First-principles data

1. PuGa2 (P6/mmm): r²SCAN resistivity × MFP, worst axis 23.3 ×10⁻¹⁶ Ω m², degree of transport spin polarisation -88 %
2. CoGaNi2 (C2/m): r²SCAN resistivity × MFP, worst axis 12.7 ×10⁻¹⁶ Ω m², degree of transport spin polarisation 72 %
3. Ir19P12Y5 (P-62m): r²SCAN resistivity × MFP, worst axis 152 ×10⁻¹⁶ Ω m²
4. Ga2PdZr (P4/mmm): r²SCAN resistivity × MFP, worst axis 12.2 ×10⁻¹⁶ Ω m²